First-principles data

compound & case & theory & largest Cl-Nb-Cl angle [degrees] \\
\hline
gaseous NbCl5(CO) & name: carbonylpentachloroniobium & ωB97X-D3(BJ) & 159 \\
gaseous NbEtCl4 & name: tetrachloro(ethyl)niobium & ωB97X-D3(BJ) & 167 \\